{"compound": "MoN3V2", "space_group": "P-62m", "method": "DFT-r2SCAN", "phonon-limited resistivity at 300 K along the best direction in r2SCAN [μΩ cm]": 10.71, "ratio of the highest to the lowest resistivity by direction in r2SCAN": 1.27, "phonon-limited resistivity at 77 K by Ziman's formula [μΩ cm]": 0.35, "rise of the phonon-limited resistivity with temperature at 300 K in r2SCAN [% per K]": 0.517, "Drude lifetime of the electrons at 300 K in r2SCAN [fs]": 22.0, "plasma energy in r2SCAN [eV]": 4.22}
{"compound": "F2O5Sb4", "space_group": "P21/c", "method": "r²SCAN+D4", "volume [Å³ per atom]": 18.0}